{"formula": "cubic CoIn₂", "sg": "Fm-3m", "xc": "DFT-r2SCAN", "remark": "doubtful: a missing or small moment may come from starting with too little spin, or none", "C44 [GPa]": 36.75}
{"formula": "ZrSnPt2S8", "sg": "C2/m", "xc": "DFT-r2SCAN", "average Zr-site bond length (6 nearest neighbors) [angstrom]": 2.577}
{"formula": "rhombohedral Al₆GaP₄As₃", "sg": "R3m", "xc": "PET-OMAD-S (machine-learned potential)", "heat of formation [eV atom⁻¹]": -0.49}
{"formula": "tetragonal Ca₂Li₂STeF₂", "sg": "P4mm", "xc": "rev-vdW-DF2", "C33 [GPa]": 80.44, "C44 [GPa]": 25.10, "Poisson's ratio from the Hill-averaged bulk and shear moduli": 0.263, "longitudinal acoustic velocity (polycrystalline average) [km/s]": 5.099, "polycrystalline shear wave velocity [km/s]": 2.894, "Debye temperature Θ_D from the average sound velocity [K]": 368.2}
{"formula": "rhombohedral Cd₃ZnSe₄", "sg": "R3m", "xc": "BEEF-vdW", "harmonic average of the effective mass of holes over crystal directions [m_0]": 0.166}
{"formula": "Zn2SnSiP4", "sg": "I-4", "xc": "PET-OMat-S (machine-learned potential)", "remark": "without LO-TO splitting", "highest phonon wavenumber at q = 0 (without LO–TO splitting) [cm^-1]": 443}
{"formula": "tetragonal Ca₂TeSO₈", "sg": "P-4m2", "xc": "DFT-r2SCAN", "average electron effective mass [m_0]": 1.91}
{"formula": "tetragonal PtAlIn", "sg": "P4/nmm", "case": "uniaxial [100] strain of +2.25%, laterally clamped", "xc": "DFT-PBEsol", "electronic density of states near the Fermi level (within about 0.2 eV) [states/eV per atom]": 0.394, "strain energy [meV/atom]": 5.231, "uniaxial stress σ (positive in tension) [GPa]": 3.705}